## TiSi2 (space group Fddd), dissolved Ni, rich limits set by the pure elements or spontaneous vacancies, ignoring other compounds
r²SCAN results
remark: this method missed its lab check; this route is in doubt
Ti-rich equilibrium activation enthalpy of diffusion via V_Ti, with its most stable site as the zero of energy: 9.70 eV
equilibrium activation energy Q for diffusion via Ti vacancies in the Si-rich limit, measured from its lowest-energy site: 6.48 eV

## Ti2N (space group P42/mnm), dissolved Al, rich limits set by the pure elements or spontaneous vacancies, ignoring other compounds
optB86b-vdW on r2SCAN geometries results
remark: the same calculation in r2SCAN missed its lab check
Ti-rich equilibrium activation enthalpy of diffusion via V_Ti, with its most stable site as the zero of energy: 5.94 eV
equilibrium activation energy Q for diffusion via Ti vacancies in the N-rich limit, measured from its lowest-energy site: 3.76 eV